Computed values

Crystal & Space group & Functional & Crystallographic density Dx [g cm⁻³] & Signed distance to the hull of all other phases (positive above) [meV/atom] & Energy of cohesion [eV atom⁻¹] & DOS(EF) [per eV per atom] \\
\hline
NaReN2 & R-3m & r²SCAN & 9.15 & 307 & 4.73 & 0.40 \\